DFT results

With r²SCAN, we obtain for RhAs₂ (P2₁/c, No. 14) an energy of formation of -0.6 eV/atom.